compound  space group  theory  remark  bulk modulus B0 [GPa]
Sc4RhGa3  P4/mmm  PBEsol  -  97
K2Pb2AsSb  P3m1  MACE-MPA-0 (machine-learned potential)  -  19
Ag2GeTe3  Cc  SevenNet-0 (machine-learned potential)  -  36
Ag4TeSe2S3  C2/m  PET-OMat-S (machine-learned potential)  -  66
NbIr5Ga4  P4/mmm  PBEsol  -  254
Sc6RuTeSe  P-6  PET-OMAD-S (machine-learned potential)  -  74
Ba2CPNBr2  Cm  PET-MAD-S 1.6 (machine-learned potential)  doubtful: it relaxed to a cell whose proportions differ from the given one's by over 8%  26
Ti3Mo2Ni  P4/mmm  SevenNet-0 (machine-learned potential)  -  179